DFT results

At the SOGGA level, HfV₅ (P2/m) shows an electronic DOS in a window of about ±0.4 eV centered on the Fermi energy of 1.597 states/eV per atom. At the LDA level, Ti₃ZnN (R-3m) shows an electronic DOS in a window of about ±0.4 eV centered on the Fermi energy of 0.720 states/eV per atom.